{"formula": "Ta4CN", "sg": "No. 12", "xc": "PBEsol", "ΔHf [eV/atom]": -0.82}
{"formula": "CoNiGeSi3", "sg": "No. 160", "case": "+0.8% uniaxial deformation along [0001]", "xc": "vdW-DF-C09", "DOS within ~0.2 eV of EF [states/eV per atom]": 0.194, "E_strained − E_unstrained [meV atom⁻¹]": 0.526, "σ (uniaxial, tension positive) [GPa]": 1.479}
{"formula": "Ba2LuZrO6", "sg": "C2/m", "xc": "r2SCAN", "ΔHf [eV/atom]": -3.31}
{"formula": "TiSi3O8", "sg": "Cmmm", "xc": "r2SCAN-L", "computed Eg [eV]": 1.89}